Calculated properties

Crystal & System & Theory & Remark & Activation energy for permeation, from the gas phase to the top of the easiest path through the glass [eV] & Diffusion activation energy ED (maximum along the most favourable pathway through the glass, measured from the most stable site) [eV] \\
\hline
amorphous SiO₂ structure of typical density obtained via bond-switching moves & one CH4 molecule, diffusion bottleneck of a single cell, in an Si10O10 ring, centered 2.54 Å from the closest atom of the guest-free glass, closest contact d(H–O) = 2.16 Å & PBE0-D3(BJ) on r2SCAN+rVV10 geometries & not checked against measurements; the glass is a bond-switching model & 0.51 & 0.80 \\